Calculated properties

AlHCp adsorbed on Al-terminated NiAl(100) | rev-vdW-DF2 (remark: this method missed its lab check; an adsorbate's ring lies on the surface, and has nearly left its metal) | E_f [reference phases: Al(s), CH4(g), H2(g)] 3.59 eV
CH3CHOH* on I-precovered Mo(110), 5.3 I nm⁻², supercell area of 1.12 nm² | r2SCAN+rVV10//rev-vdW-DF2 (remark: the same calculation in rev-vdW-DF2 missed its lab check on clean surfaces; the layer rearranges into a higher form than its reference, and a lower one may exist) | E_form (ref. CH4(g), H2O(g), H2(g)) 1.97 eV | shift in adsorption energy vs. the clean surface (positive if weaker) 0.93 eV
cyclo[CH(SiI2)CHCHCHCH] on Mo/Si-terminated (110)-oriented tetragonal MoSi2 | r2SCAN+rVV10//rev-vdW-DF2 (remark: the same calculation in rev-vdW-DF2 missed its lab check; some starts fell apart, so it may be short-lived) | formation energy ΔEf with respect to gaseous HI, SiH4, CH4 and H2 1.76 eV
CH adsorbed on Al-terminated γ-TiAl(110) precovered with 15.3 Al per nm², supercell area of 1.37 nm² | optB88-vdW//rev-vdW-DF2 (remark: the same calculation in rev-vdW-DF2 missed its lab check on clean surfaces) | formation energy with CH4(g) and H2(g) as reference states 1.00 eV | shift in adsorption energy vs. the clean surface (positive if weaker) 0.33 eV
C2H5 adsorbed on Ru(0001) precovered with 5.9 CH3 per nm², 1.02 nm² cell | rev-vdW-DF2 (remark: this method missed its lab check on clean surfaces) | formation energy with CH4(g) and H2(g) as reference states 1.13 eV | shift in adsorption energy vs. the clean surface (positive if weaker) 0.39 eV
adsorbed cyclo[CH2CHCHCHCHCH] on TiSi2(131) in the C54 structure with Si/Ti termination (lattice axes ordered a < b < c) | rev-vdW-DF2 (remark: this method missed its lab check) | formation energy with CH4(g) and H2(g) as reference states 5.06 eV
interstitial F in amorphous In-Ga-Zn oxide (In:Ga:Zn = 1:1:2), at a site where it rests at charge -1 as a fluoride ion, with F bonded to Zn at 1.95 Å, Ga at 2.00 Å, Zn at 2.47 Å, Fermi level at the conduction band minimum, against ½F2 | HSE06 (relaxed in HSE06) (remark: a learned potential made the glass; not checked against measurements; one site in one model) | defect formation energy E^f[X^q] for q = -1 -2.91 eV
Al(dmap)Cl adsorbed on Al/Cu-terminated η2-CuAl(001) (axes b < c < a), dmap: 1-dimethylamino-2-propoxide | r2SCAN+rVV10//rev-vdW-DF2 (remark: the same calculation in rev-vdW-DF2 missed its lab check) | formation energy relative to Al(s), CH4(g), H2O(g), NH3(g), HCl(g) and H2(g) 0.47 eV
Al2O3/In0.5Ga0.5As(110) interface with a nearby indium vacancy, 2.6 Å into the In0.5Ga0.5As from interface 2, the lower (110) face of In0.5Ga0.5As against Al2O3, at a site bonded to 4 As, Fermi level at the VBM of In0.5Ga0.5As, against tetragonal In | DFT-HSE06 (remark: one site in one model; includes a wider rearrangement of the stack; the defect moves or rebonds away from this site; a charge may be bound only by the small cell; an unsure charge correction; a hybrid's energy for a metal is a doubtful reference; not checked against measurements) | E^f (q = -3) 2.76 eV
AlCpCl adsorbed on Al-terminated Ni2Al3(10-11) | r2SCAN+rVV10//rev-vdW-DF2 (remark: the same calculation in rev-vdW-DF2 missed its lab check) | reaction energy to form it from solid aluminum and gaseous CH4, HCl and H2 3.81 eV
an O vacancy near the interface of HfSiO4 on Si(001), 7.1 Å into the amorphous HfSiO4 from interface 1, the upper (001) face of Si against HfSiO4, at a site bonded to 2 Hf + 1 Si, Fermi level at the VBM of Si, against O2 molecules | DFT-HSE06 (remark: one site in one model; not checked against measurements) | E^f (q = +1) 5.99 eV | E^f (q = 0) 6.14 eV
V_Ga close to the interface of Al2O3 on the Ga-terminated (001) face of GaAs, 3.2 Å into the GaAs from interface 1, the upper cation-terminated (001) face of GaAs against Al2O3, at a site bonded to 4 As, Fermi level at the VBM of GaAs, against α-Ga | DFT-r2SCAN (remark: one site in one model; not converged with the cell's size; not checked against measurements) | E^f (q = -2) 3.96 eV | E^f (q = -3) 4.52 eV